First-principles data

4H-SiC(0001), with one H on each top Si atom, band of the symmetric C-H stretch of CH3 bonded to N (6 modes per cell) at the reacting site after the step Si-H* + Hf(NMe2)4 → Si-Hf(NMe2)3* + HNMe2, 1.0 nm² cell by rev-vdW-DF2 (remark: the product may have lower forms) → mean length of the stretching bonds 1.109 Å
amorphous In-Ga-O with In:Ga = 1:5, O atom (bonded to 1 In and 2 Ga; 3.65 Å from the defect) at interstitial H (charge -1; as H on metal; nearest metals Ga at 1.5 Å, In at 2.2 Å, Ga at 2.7 Å, Ga at 3.1 Å and Ga at 3.2 Å) by r2SCAN meta-GGA (remark: such values missed their lab check; a learned potential made the glass; usually not the lowest form at this charge) → quadrupole coupling C_Q of ¹⁷O 5.18 MHz, field-gradient asymmetry η 0.78
amorphous 2:1:3 indium-gallium-zinc oxide, O atom (bonded to 2 In and 2 Zn; to 3 In and 1 Zn without the defect; 3.90 Å from the defect) at interstitial H (charge +1; as a hydroxyl; nearest metals Zn at 2.2 Å, Zn at 2.4 Å, Zn at 2.4 Å, Zn at 2.5 Å and Zn at 3.2 Å) by r2SCAN meta-GGA (remark: such values missed their lab check; a learned potential made the glass; includes a lasting rearrangement of the glass) → quadrupole coupling C_Q of ¹⁷O 1.42 MHz, field-gradient asymmetry η 0.36
Y_Ta in a-Ta2N, mean over sites by PBEsol on r2SCAN geometries (remark: not checked against measurements; a learned potential made the glass; only 1 site gave a value; sites were chosen for an easy hop of the host's atom) → binding energy to a neighbouring Ta vacancy (positive if they attract) 0.72 eV
interstitial Ga in OH-containing a-SiO2 at one OH group per six Si, charge +1, mean over cells' lowest sites by r2SCAN meta-GGA (remark: this method missed its lab check; the glass is a bond-switching model) → distance from Ga to its nearest atom 2.06 Å
amorphous In-Zn-O with In:Zn = 1:2, Zn atom (neighbours O at 1.92, 1.94 and 1.97 Å; nearest metal Zn at 2.75 Å; 1.89 Å from the defect) at an O vacancy with one H 2.7 Å away (charge 0; as H on metal; the missing O was bonded to 1 In and 3 Zn; the metals nearest to the vacant site are Zn at 1.8 Å, Zn at 1.9 Å, Zn at 1.9 Å, In at 2.6 Å and In at 2.9 Å) by HSE06 on r2SCAN geometries (remark: not checked against measurements; a learned potential made the glass; it may ionize in a larger cell; the isotropic part lacks core polarization; this form is never the stable one in HSE06) → isotropic ⁶⁷Zn hyperfine coupling 127 MHz, principal ⁶⁷Zn hyperfine value (smallest in size) 117 MHz, principal ⁶⁷Zn hyperfine value (middle in size) 119 MHz, principal ⁶⁷Zn hyperfine value (largest in size) 146 MHz
amorphous In-Zn-O with In:Zn = 2:1, In atom (bonded to 5 O; 3.75 Å from the defect) at an O vacancy with one H 2.5 Å away (charge -1; as H on metal; the missing O was bonded to 4 In; the metals nearest to the vacant site are In at 1.6 Å, In at 1.9 Å, In at 2.4 Å, In at 2.6 Å and Zn at 3.6 Å) by LAK on r2SCAN geometries (remark: such values missed their lab check, which had only other elements; a learned potential made the glass; it may ionize in a larger cell; metals trap two of the electrons, and in HSE06 such forms are almost never as stable as charge +1; the sign means little, as η is near 1) → quadrupole coupling C_Q of ¹¹⁵In 161 MHz
monoclinic ZrO2(-111) hydroxylated to 4.5 bridged OH groups/nm², surface O atom (bonded to Zr, and to B of the adsorbate; accepting an H bond from O; 0.3 Å above the adsorbate-free surface's top heavy atom) beside the adsorbed product of the step O-H* + BCl3 → O-BCl2* + HCl, coverage 0.75 per nm² by r2SCAN on r2SCAN+rVV10 geometries (remark: the product may have lower forms) → Bader charge of O (ground state) -1.47 e, Bader charge of O (with the core hole, counting its charge) -0.86 e
O vacancy near the interface of HfO2/SiO2 on Si(001) (model 2), 1.1 Å into the amorphous HfO2 from interface 3, the second interface of SiO2 with HfO2, at a site bonded to 2 Hf + 1 Si, Fermi level at the VBM of Si, against O2 molecules by r2SCAN meta-GGA (remark: one site in one model; not checked against measurements) → formation energy (charge +1) 6.23 eV, formation energy (charge 0) 5.66 eV
bare Ru(0001), band of the antisymmetric C-H stretch of CH3 bonded to Si (3 modes per cell) at the reacting site after the step SiMe3* → SiMe2* + Me* (earlier: SiMe3(NMe2) dissociates at its bond to NMe2), 1.0 nm² cell by r2SCAN+rVV10 (remark: such values missed their lab check in r2SCAN+rVV10; the product may have lower forms) → harmonic wavenumber of the band's lowest mode 3079 cm-1, harmonic wavenumber of the band's highest mode 3117 cm-1
the gas-phase protolysis BBr3 + H2O2 → BBr2OOH + HBr by ωB97X-D3(BJ) → reaction entropy at 298 K and 1 bar -6.2 J/(mol K), zero-point contribution to the reaction enthalpy -7.7 kJ/mol
ScI3* → ScI2* + I* on Al/Sc-terminated Al3Sc(111) with 3.4 preadsorbed CH3CH(CH2)CH3 per nm², 1.16 nm² cell by r2SCAN+rVV10//rev-vdW-DF2 (remark: the same calculation in rev-vdW-DF2 missed its lab check on clean surfaces' barriers; the barrier may be too high, as the path starts above the reactants' lowest state; the saddle has no imaginary mode on a rigid slab; the layer rearranges into a higher form than its reference, and a lower one may exist; any barrier to entering the layer is left out) → energy of the transition state relative to the gas-phase reactant -0.89 eV
gas-phase protolysis SiH(N(CH3)2)3 + HI → SiI(N(CH3)2)3 + H2 by ωB97M-V//ωB97X-D3(BJ) → Eckart tunneling factor at the highest transition state (100 °C) 1.2, Eckart tunneling factor at the highest transition state (200 °C) 1.1, Eckart tunneling factor at the highest transition state (300 °C) 1.1, Eckart tunneling factor at the highest transition state (400 °C) 1
substitutional Ti on an Ga site near the amorphous Al2O3/amorphous InGa3Zn2O8 interface, 0.4 Å into the amorphous InGa3Zn2O8 from interface 1, at a site bonded to 4 O by HISS (remark: one site in one model; one charge is only metastable; the glass itself may hold the carrier) → transition level above valence band of amorphous InGa3Zn2O8 (+1/0) 3.82 eV
bare (110)-oriented GaAs substrate, etch step (*As)(*Br)GaBr2 → the surface without it + GaBr3(g) (GaBr3 leaving; once the site has reacted with 3 Br2), 1.35 nm² cell by RPBE//r2SCAN+rVV10 (remark: not checked against measurements) → reaction energy (to the separated products) 0.00 eV
(0001) face of bare titanium, ordered monolayer of the thiol C10H5F17S (R-SH → RS* + ½ H2, R = 1H,1H,2H,2H-perfluorodecyl), 2.25 molecules per nm², 1 per cell by rev-vdW-DF2 (remark: this kind of calculation missed its lab check; r2SCAN+rVV10's magnetism here may be an artefact; such tilts were far too large; without spin, though the layer may be magnetic) → tilt of the tails from the surface normal 59 degrees
aqueous cleavage of the Si-C bond of Si(OH)2-CH2 in the ring Si(OH)2CH2(SiH2CH2) (a cluster model of SiC or SiCO) by water, 3 further explicit waters, in pure water, direct path with no adduct by LC-ωPBE-D3(BJ)/SMD//B3LYP-D4 (remark: this method missed its lab check) → Gibbs energy barrier at 25 °C (largest rise from the reactants or any minimum reached first) 132.4 kJ/mol, log10 of the Eyring rate per bond in s⁻¹ (25 °C, in pure water) -10.4
a free-standing (0001) film of 7 cation layers cut from wurtzite (P63mc) GaN, 2×2 cell, with 3 × (OH⁻ added on the positive face and H⁺ added on the negative face) per 35 Å² cell by r2SCAN+rVV10 (remark: the same calculation in HSE06 missed its lab check; sensitive to the arrangement of H; the k-mesh can miss a band edge) → ionisation energy (from the bulk band edge, polarization's positive face) 5.19 eV, ionisation energy (from the bulk band edge, polarization's negative face) 4.23 eV
a-HfO2, initially bare, after adding HBr at 7.5 nm⁻², recoil ejection of Br from the surface, kick along the outward normal to the Br atom, which has no covalent bonds to the surface and lies 2.23 Å below the highest atom, 1.19 nm² cell at 0 K, one trajectory after a recoil of 5.44 eV by r2SCAN molecular dynamics (remark: a learned potential made the glass) → rise of the Br (at 119.8 fs) 3.51 Å, rise of the Br (at 142.3 fs) 4.02 Å, rise of the Br (at 164.8 fs) 4.50 Å
wurtzite AlN [P63mc], Zn on Al's site next to a vacancy of Al, charge 0, spin 1, about Cs symmetry, nucleus: Al with 4 N at 1.84 to 1.89 Å, 1.89 Å from the atom with the most spin, mean of 2 alike by DD-PBE0 on HSE06 geometries (remark: the ground state is unsure; may be spin-contaminated; the isotropic part lacks core polarization) → isotropic ²⁷Al hyperfine coupling a -14.1 MHz, axial ²⁷Al hyperfine coupling b (A∥ = a + 2b) 0.62 MHz
borophosphosilicate glass (BPSG) with 3 B and 2 P atoms per 14 Si atoms (Si28B6P4O75 cell), reaction P-O + HCl → P-Cl + H-O of one molecule with one P-O bond, at one 1.57 Å bond picked as typical, with the attacked P bonded to 4 O, and the leaving O to 1 P and 1 Si at an angle of 123° to the bond by rev-vdW-DF2 on r2SCAN+rVV10 geometries (remark: not checked against measurements; the glass is a bond-switching model) → energy of the molecule beside the bond before it reacts (relative to the free gas and the empty glass) -0.43 eV
W on Si's site near the interface of SiO2 on Si(001) (model 3), 1.4 Å into the amorphous SiO2 from interface 2, at a site bonded to 4 O by HSE06 hybrid DFT (remark: one site in one model; one charge is only metastable; includes a wider rearrangement of the stack; this method missed its lab check; includes rebonding) → vertical level above valence band of Si (charge -1 to 0) 0.44 eV, relaxation energy after the vertical transition (charge -1 to 0) 1.42 eV, mass-weighted displacement ΔQ between the charge states (0/-1) 10.7 amu^½ Å
AlCl3F on the mixed aluminum/ruthenium-terminated RuAl (110) surface by r2SCAN+rVV10//rev-vdW-DF2 (remark: the same calculation in rev-vdW-DF2 missed its lab check; the slab's lower magnetic state isn't used) → formation energy (against Al(s), HCl(g), HF(g) and H2(g)) -6.88 eV
polar orthorhombic (Pca21) HfO2 with Gd on 6.25% of the cation sites and compensating vacancies on 1.56% of the O sites, (111) film at 0% biaxial strain, one quasi-random Hf30Gd2O63 cell, uniform polarization reversal with oxygen crossing the cation planes, through Pbcm by HSE06 on r2SCAN+rVV10 geometries (remark: 4f levels left out) → calculated band gap (at the transition state) 4.90 eV